[r²SCAN+rVV10] Rb3TaTe4 (space group I-43m): ΔHf = -0.94 eV atom⁻¹
[HSE06] C12H19Cl2N3OPd (space group P-1, No. 2): computed smallest direct gap = 4.24 eV, bandgap calculated with spin–orbit coupling (SOC) = 4.12 eV
[r2SCAN] K2RhN2 (space group P-3m1): reflectance at 450 nm = 49 %, reflectance at 550 nm = 47 %, reflectance at 633 nm = 47 %, reflectance at 650 nm = 47 %
[r2SCAN] Tl2Zn3RhF12 (space group C2/m, No. 12): 6s orbital population per Tl atom (occupied states) = 1.9, barycentre of the filled part of the Tl 6s band referenced to the valence band edge Ev = -2.64 eV, 6p orbital population per Tl atom (occupied states) = 0.4, barycentre of the filled part of the Tl 6p band referenced to the valence band edge Ev = -3.05 eV, 3d orbital population per Zn atom (occupied states) = 9.9, barycentre of the filled part of the Zn 3d band referenced to the valence band edge Ev = -3.55 eV